Simulation summary

Zn15Cu2Hf2 (R-3m, #166) by r²SCAN → colour parameter L* 78, color coordinate a* 1, CIELAB b* 1, metric chroma C*_ab 2
Al2InIr3 (P4/mmm, #123) by r²SCAN → colour parameter L* 73, color coordinate a* 0.00, CIELAB b* 3, metric chroma C*_ab 3
BiPd9Hf2 (P4/mmm, #123) by r²SCAN → colour parameter L* 81, color coordinate a* -2, CIELAB b* -2, metric chroma C*_ab 3
TiCoRhGe (F-43m) by r²SCAN → colour parameter L* 79, color coordinate a* -6, CIELAB b* 2, metric chroma C*_ab 6
Yb2CdB2O6 (C2/m, #12) by r²SCAN → colour parameter L* 34, color coordinate a* 2, CIELAB b* -7, metric chroma C*_ab 8
Hf3Zr5N8 (R-3m) by r²SCAN → colour parameter L* 97, color coordinate a* -2, CIELAB b* 7, metric chroma C*_ab 8
In3Au2Sr2 (C2/m, #12) by r²SCAN → colour parameter L* 84, color coordinate a* -1, CIELAB b* 3, metric chroma C*_ab 3
PtIrSc2 (P4/mmm, #123) by r²SCAN → colour parameter L* 76, color coordinate a* 4, CIELAB b* 28, metric chroma C*_ab 28